[DFT (PBE)] AlIn (Imma): density of states within about 0.4 eV of the Fermi level = 0.454 states/eV per atom
[LAK] HfZr₄NbN₆ (Cm, monoclinic), +3% biaxial strain parallel to (001): density of states within about 0.4 eV of the Fermi level = 0.360 states/eV per atom
[vdW-DF] SnMoSe₄ (P3̄m1, trigonal): density of states within about 0.4 eV of the Fermi level = 0.281 states/eV per atom
[DFT (PBE)] Hf₂TiMoSi₂ (P2₁/m, monoclinic), +2.4% biaxial strain parallel to (010): density of states within about 0.4 eV of the Fermi level = 0.625 states/eV per atom, largest spin moment on one atom = 0.000 μB, energy relative to the unstrained cell = 13.60 meV/atom, mean in-plane stress, positive in tension = 5.213 GPa
[DFT (r2SCAN)] WMo₅N₆ (C2/m, monoclinic): density of states within about 0.4 eV of the Fermi level = 0.444 states/eV per atom
[DFT (PBE)] CoCuAl (Pm, monoclinic), external pressure of 7.5 GPa: density of states within about 0.4 eV of the Fermi level = 0.798 states/eV per atom, spin polarisation near the Fermi level = -35.25 %, largest spin moment on one atom = 0.894 μB
[DFT (LDA)] TiMo₂ReS₈ (Pmm2, orthorhombic), +1% biaxial strain parallel to (010): density of states within about 0.4 eV of the Fermi level = 0.452 states/eV per atom
[DFT (PBEsol)] Pt₃Al (P4/mbm, tetragonal): density of states within about 0.4 eV of the Fermi level = 0.528 states/eV per atom
[DFT (r2SCAN)] MoReS₂Te₂ (Imm2, orthorhombic), +2.4% biaxial (001) strain at constant perpendicular cell length: density of states within about 0.4 eV of the Fermi level = 0.433 states/eV per atom, energy relative to the unstrained cell = 10.65 meV/atom, mean in-plane stress, positive in tension = 3.113 GPa
[DFT (PBEsol)] Ag12Sn3Sb (Pmm2), +1.6% uniaxial strain along [001]: density of states within about 0.4 eV of the Fermi level = 0.261 states/eV per atom, energy relative to the unstrained cell = 0.825 meV/atom, uniaxial stress, positive in tension = 0.872 GPa
[DFT (r2SCAN)] Hf2WMo3N6 (P3m1), at 4 GPa: density of states within about 0.4 eV of the Fermi level = 0.339 states/eV per atom
[rev-vdW-DF2] Sn₂CGe (P3m1, trigonal): density of states within about 0.4 eV of the Fermi level = 0.297 states/eV per atom
[GFN1-xTB (tight binding)] NbWS3Se (C2/m) (remark: doubtful: the cells may differ in a second way, such as a distortion that only some of them made, so their differences needn't come from the stated change): density of states within about 0.4 eV of the Fermi level = 0.554 states/eV per atom
[RPBE] Ni₈GeSi₇ (Cm, monoclinic): density of states within about 0.4 eV of the Fermi level = 0.297 states/eV per atom
[LDA (VWN)] Pd3NiSi8 (Pmmm), on the lattice of Co3NiSi8 (remark: doubtful: the average over energy may be far from the value at the Fermi level itself, and can even change the other way): density of states within about 0.4 eV of the Fermi level = 0.268 states/eV per atom
[optB86b-vdW] ZrTiN₂ (P2/m, monoclinic), +2.4% strain applied along the [001] axis: density of states within about 0.4 eV of the Fermi level = 0.385 states/eV per atom
[DFT (LDA)] TlFeO3 (R-3c): density of states within about 0.4 eV of the Fermi level = 0.510 states/eV per atom, spin polarisation near the Fermi level = -42.43 %, largest spin moment on one atom = 3.060 μB
[DFT (PBEsol)] HfPt₆Si₆ (P6/mmm, hexagonal), external pressure of 10 GPa (remark: doubtful): density of states within about 0.4 eV of the Fermi level = 0.434 states/eV per atom
[DFT (LDA)] CoWP (Pnma, orthorhombic): density of states within about 0.4 eV of the Fermi level = 0.607 states/eV per atom
[LDA (VWN)] MnPtAgPb (F4̄3m, cubic): density of states within about 0.4 eV of the Fermi level = 0.445 states/eV per atom, spin polarisation near the Fermi level = -17.87 %, largest spin moment on one atom = 3.887 μB
[DFT (r2SCAN)] PbSi₂C₂Sn (P3m1, trigonal) (remark: doubtful): density of states within about 0.4 eV of the Fermi level = 0.220 states/eV per atom
[MS2] Hf₃Ta₂Se₈Te₂ (P3m1, trigonal), external pressure of 2 GPa: density of states within about 0.4 eV of the Fermi level = 0.363 states/eV per atom
[DFT (PBE)] PtNi₇Ge₇Si (Cm, monoclinic), +1.6% biaxial (001) strain at constant perpendicular cell length: density of states within about 0.4 eV of the Fermi level = 0.329 states/eV per atom
[DFT (r2SCAN)] vanadium dioxide (VO₂) (I4₁/amd, tetragonal): density of states within about 0.4 eV of the Fermi level = 0.559 states/eV per atom, spin polarisation near the Fermi level = 99.97 %, largest spin moment on one atom = 1.144 μB
[LAK] monoclinic Nb₆C₅, +2.4% strain applied along the [100] axis: density of states within about 0.4 eV of the Fermi level = 0.337 states/eV per atom
[DFT (PBE)] Mo₃Ni₂Si₁₀ (I4/mmm, tetragonal), at the lattice parameters of Co₃Ni₂Si₁₀: density of states within about 0.4 eV of the Fermi level = 0.541 states/eV per atom
[DFT (r2SCAN)] TiV₄Si₃ (I4/mcm, tetragonal), -1.5% biaxial strain parallel to (001) (remark: doubtful: the average over energy may be far from the value at the Fermi level itself, and can even change the other way): density of states within about 0.4 eV of the Fermi level = 0.781 states/eV per atom
[r²SCAN+rVV10] IrNi₇Ge₂Si₆ (Pm, monoclinic), +2% biaxial strain parallel to (001): density of states within about 0.4 eV of the Fermi level = 0.282 states/eV per atom
[DFT (PBEsol)] RuIr₂TaO₈ (Cmm2, orthorhombic): density of states within about 0.4 eV of the Fermi level = 0.426 states/eV per atom, spin polarisation near the Fermi level = -1.18 %, largest spin moment on one atom = 0.197 μB
[DFT (PBE)] In5Au2Sb7 (R3m), on the lattice of In5Ga2Sb7: density of states within about 0.4 eV of the Fermi level = 0.345 states/eV per atom
[DFT (PBE)] Ru₂CoPtSi₈ (P4mm, tetragonal): density of states within about 0.4 eV of the Fermi level = 0.426 states/eV per atom
[DFT (r2SCAN)] ZrRu₆Ge₃Si₃ (P6̄m2, hexagonal), at the lattice parameters of ZrCo₆Ge₃Si₃: density of states within about 0.4 eV of the Fermi level = 0.702 states/eV per atom